Computed values

polar orthorhombic (Pca21) ZrO<sub>2</sub> with Tm on 6.25% of the cation sites and compensating vacancies on 1.56% of the O sites, stress-free, one quasi-random Zr30Tm2O63 cell, uniform polarization reversal with the polar and spacer layers swapping roles by DFT-LDA (remark: not checked against measurements) -> switching barrier E<sub>b</sub> 29.8 meV per formula unit, end-point energy difference of the switching path (final minus initial) at fixed dopant arrangement 16.1 meV per formula unit, spontaneous polarization P<sub>s</sub> (half the switched charge along c) 50.4 μC/cm2
clean TiN(100) surface, one impact of a neutral 15 eV Ar atom, incident along the normal, aimed at a point 0.1 Å from the middle of the widest gap between the top atoms, on a line that passes 1.40 Å from N at the top and 1.58 Å from N at the top, slab at 0 K, depths below the host's highest atom, negative above it by r²SCAN molecular dynamics (remark: one trajectory, not a mean) -> E<sub>k</sub>(slab) after 1.3 fs 0.00 eV, E<sub>k</sub>(slab) after 8.9 fs 0.00 eV, E<sub>k</sub>(slab) after 16.6 fs 0.00 eV, E<sub>k</sub>(slab) after 24.4 fs 0.06 eV, E<sub>k</sub>(slab) after 33.4 fs 1.13 eV, E<sub>k</sub>(slab) after 38.3 fs 2.55 eV
an adlayer of RhCp on Rh(100), 1.82 nm² cell by rev-vdW-DF2 (remark: not checked against measurements; lies above a mixture of thinner and denser layers in rev-vdW-DF2) -> mean formation energy per adsorbate at 2.2 per nm², against Rh(s), CH<sub>4</sub>(g) and H<sub>2</sub>(g) 4.51 eV
bilayer of GaSe-type GaInS2 (S-In-Ga-S from the bottom) on GaSe in AbbA BaaB stacking, sites lettered from the bottom, anions in capitals, strained to a common lattice by optB86b-vdW (remark: not checked against measurements) -> calculated band-gap energy 1.1 eV
HCl* to Cl* + H* step over Si-terminated Mo<sub>3</sub>Si(110) pre-covered by O at 11.8 per nm², 1.35 nm² cell by rev-vdW-DF2 (remark: this method missed its lab check on clean surfaces' barriers; the surface itself rearranges; an adsorbed state may be short-lived; the layer has a lower arrangement that the search missed) -> energy barrier for the surface reaction from the adsorbed initial state 0.75 eV
the reaction SiFN(CH3)2* → SiN(CH3)2* + F* on Si-terminated HfSi(210) (axes b < c < a) by harmonic transition-state theory on r²SCAN+rVV10//rev-vdW-DF2 (remark: the same calculation in rev-vdW-DF2 missed its lab check on barriers) -> base-10 logarithm of the forward reaction rate constant in s⁻¹ at 200 °C 5.4, base-10 logarithm of the forward reaction rate constant in s⁻¹ at 300 °C 6.7, base-10 logarithm of the forward reaction rate constant in s⁻¹ at 400 °C 7.7, log10(k<sub>rev</sub>/s⁻¹) at 300 °C, per site at unit coverages 6.1
InF<sub>3</sub>(01-12) slab, ligand transfer F* + AlH(CH3)2 → H* + AlF(CH3)2, which hands H to a top In atom (originally bonded to 6 F), 1.17 nm² cell by r²SCAN+rVV10 -> equilibrium length of the newly formed H-In bond in the optimized product structure 1.92 angstrom
Si dangling bond (backed by two Si and one O) with added O near the interface of SiO2 on Si0.75Ge0.25(001) strained to Si, 0.8 Å into the Si0.75Ge0.25 from interface 2 by HSE06 hybrid DFT (remark: one site in one model; the passivant also bonds to other atoms; this method missed its lab check) -> A<sub>iso</sub>(29Si) of the atom with the highest spin population, q = 0 -148.9 MHz
HfZrO4 in Pc, S on O's site, polar orthorhombic phase, Hf and Zr in alternate (001) planes, charge +1, spin 1/2, on the O site with 2 Hf and 1 Zr at a mean 2.11 Å, about C1 symmetry, nucleus: S with 2 Hf at 2.37 to 2.47 Å, 1 Zr at 2.50 Å and 2 O at 2.60 to 2.65 Å, part of the defect and with the most spin by r²SCAN on HSE06 geometries (remark: this charge is never the stable one) -> ³³S nuclear quadrupole coupling constant -33.5 MHz, Voronoi spin population of the atom 0.610 electrons
SiCl<sub>3</sub>F adsorbed on Si-terminated ZrSi<sub>2</sub>(021) (axes c < a < b) by rev-vdW-DF2 -> adsorption-induced change in zero-point energy 0.02 eV, net Bader charge of the adsorbate -0.06 e, work function shift on adsorption at 1 adsorbate per 0.92 nm² 0.10 eV, top harmonic vibrational frequency of the adsorbed species 899 cm⁻¹
reaction [Rh(H<sub>2</sub>O)<sub>6</sub>]³⁺ + C<sub>2</sub>H<sub>3</sub>N<sub>3</sub> ⇌ [Rh(C<sub>2</sub>H<sub>3</sub>N<sub>3</sub>)(H<sub>2</sub>O)<sub>5</sub>]³⁺ + H<sub>2</sub>O in aqueous solution, ligand, in any protonation state: 1,2,4-triazole by ωB97M-V/SMD//B3LYP-D4 with 12 explicit outer waters (remark: this method missed its lab check; the method's mean absolute error on like measurements is 2.5 log units) -> log10 of the stability constant at 25 °C 10.0, ΔG° of reaction at 25 °C -56.9 kJ/mol
glassy Al<sub>3</sub>O<sub>3</sub>N, reaction Al-N + H2 → Al-H + H-N of one molecule with one Al-N bond, mean over 3 typical bonds by r²SCAN+rVV10 (remark: this method missed its lab check on reaction energies; a learned potential made the glass; the search is unsure in glasses with a metal; at some sites the attacked bond doesn't fully break) -> E(product) − E(empty glass) − E(free molecule) 1.89 eV